Compound; Space group; Method; Result
Sc3Hf3NbN8; R-3m; r²SCAN; "shortest Nb–N distance 2.12 angstrom; shortest Hf–N distance 2.22 angstrom; shortest Sc–N distance 2.25 angstrom"
ordered Cs1.5K0.5Se; No. 115; r²SCAN+rVV10; "shortest Cs–Se distance 3.50 angstrom; shortest K–Se distance 3.50 angstrom"
LuRhGe; No. 62; r²SCAN; "shortest Rh–Ge distance 2.51 angstrom; shortest Lu–Ge distance 2.93 angstrom"
Rb6CdF8; Fm-3m; r²SCAN; "shortest Cd–F distance 2.26 angstrom; shortest Rb–F distance 2.77 angstrom"
NaRuP2O7; No. 5; r²SCAN; "shortest P–O distance 1.51 angstrom; shortest Ru–O distance 2.03 angstrom; shortest Na–O distance 2.21 angstrom"
Fr2MnS2; No. 72; r²SCAN+rVV10; "shortest Mn–S distance 2.43 angstrom; shortest Fr–S distance 3.52 angstrom"
C5H11ClN4O; No. 4; r²SCAN+rVV10; "shortest H–O distance 0.98 angstrom; shortest H–N distance 1.04 angstrom; shortest C–H distance 1.09 angstrom; shortest N–N bond length 1.13 angstrom; shortest H–Cl distance 2.11 angstrom"
NaCa3RhO6; No. 167; r²SCAN; "shortest Rh–O distance 1.97 angstrom; shortest Na–O distance 2.32 angstrom; shortest Ca–O distance 2.38 angstrom"
ScHf2Sn; No. 63; r²SCAN; "shortest Sc–Sn distance 2.98 angstrom; shortest Hf–Hf bond length 3.03 angstrom"
K2Hg2CdTe4; No. 12; r²SCAN+rVV10; "shortest Hg–Te distance 2.78 angstrom; shortest Cd–Te distance 2.98 angstrom; shortest K–Te distance 3.58 angstrom"
Pd7CuAu4; No. 2; r²SCAN; "shortest Pd–Pd bond length 2.73 angstrom; shortest Cu–Au distance 2.75 angstrom; shortest Pd–Au distance 2.76 angstrom"
Sc3ZrO; No. 8; r²SCAN; "shortest Sc–O distance 2.19 angstrom; shortest Zr–O distance 2.29 angstrom; shortest Zr–Zr bond length 3.15 angstrom"
Y2MgIn; No. 225; r²SCAN; "shortest Y–In distance 3.26 angstrom; shortest Y–Mg distance 3.26 angstrom"
hilgardite-type Ba2B5O9Cl; -; r²SCAN; "shortest B–O distance 1.36 angstrom; shortest Ba–O distance 2.65 angstrom; shortest Ba–Cl distance 3.06 angstrom"
MgFe6Ga6; No. 71; r²SCAN; "shortest Fe–Fe bond length 2.49 angstrom; shortest Fe–Ga distance 2.54 angstrom; shortest Mg–Ga distance 2.66 angstrom"
RbGdCdTe3; No. 63; r²SCAN+rVV10; "shortest Cd–Te distance 2.79 angstrom; shortest Gd–Te distance 3.13 angstrom; shortest Rb–Te distance 3.66 angstrom"
AgZnGa4; No. 13; r²SCAN; "shortest Zn–Ga distance 2.65 angstrom; shortest Ga–Ga bond length 2.67 angstrom; shortest Ag–Ga distance 2.75 angstrom"
Sc3IrGa2AlGe2; Amm2; r²SCAN; "shortest Ir–Al distance 2.54 angstrom; shortest Ga–Ge distance 2.59 angstrom; shortest Sc–Ir distance 2.74 angstrom"
Sr2AuAl7; No. 99; r²SCAN; "shortest Au–Al distance 2.57 angstrom; shortest Al–Al bond length 2.64 angstrom; shortest Sr–Al distance 3.30 angstrom"
HfTi4In5; P4/mmm; r²SCAN; "shortest Hf–Hf bond length 3.01 angstrom; shortest In–In bond length 3.01 angstrom; shortest Ti–Ti bond length 3.01 angstrom"
KCoVCl6; No. 5; r²SCAN+U+rVV10; "shortest V–Cl distance 2.37 angstrom; shortest Co–Cl distance 2.43 angstrom; shortest K–Cl distance 3.07 angstrom"
CsHgI; P-3m1; r²SCAN+rVV10; "shortest Hg–Hg bond length 3.29 angstrom; shortest Cs–I distance 3.74 angstrom"
CrMn2As4; No. 12; r²SCAN; "shortest Mn–As distance 2.45 angstrom; shortest Cr–As distance 2.50 angstrom"
UPt2; No. 63; r²SCAN; "shortest Pt–Pt bond length 2.85 angstrom; shortest U–Pt distance 2.85 angstrom"
La2YMg3; No. 123; r²SCAN; "shortest Y–Mg distance 3.30 angstrom; shortest La–Mg distance 3.43 angstrom"
Rb3TaBr2F6; No. 12; r²SCAN; "shortest Ta–F distance 1.90 angstrom; shortest Rb–F distance 2.94 angstrom; shortest Rb–Br distance 3.28 angstrom"
La6P2Se3S; No. 12; r²SCAN+rVV10; "shortest La–P distance 2.93 angstrom; shortest La–S distance 2.96 angstrom; shortest La–Se distance 3.07 angstrom"
PuNbO6; No. 148; r²SCAN+U; "shortest Nb–O distance 1.97 angstrom; shortest Pu–O distance 1.99 angstrom"
Cr3CoPd12; No. 123; r²SCAN; "shortest Co–Pd distance 2.70 angstrom; shortest Pd–Pd bond length 2.70 angstrom; shortest Cr–Pd distance 2.74 angstrom"
Pb3FeF9·H2O; P-1; r²SCAN+U; "shortest O–H distance 0.97 angstrom; shortest H–F distance 1.71 angstrom; shortest Fe–F distance 1.90 angstrom; shortest Pb–F distance 2.42 angstrom"
LaPt4Zn; No. 216; r²SCAN; "shortest Pt–Pt bond length 2.67 angstrom; shortest Pt–Zn distance 3.15 angstrom; shortest La–Pt distance 3.16 angstrom"
Gd2AsIBr; No. 156; r²SCAN+rVV10; "shortest Gd–As distance 2.86 angstrom; shortest Gd–Br distance 2.97 angstrom; shortest Gd–I distance 3.14 angstrom"